First-principles data

Task: estimate the RPBE at r2SCAN's lattice result for the C–Ge complex (C_i–Ge_C) in diamond (C) (charge +1, C1 but nearly Cs symmetry).
Answer: length of the defect's shortest C-C bond 1.302 Å

Task: estimate the PBEsol at r2SCAN's lattice result for the C–C complex (C_O–C_O) in alpha-Al2O3 (charge +1, C1 symmetry).
Answer: carbon–carbon bond distance in the defect centre 1.334 Å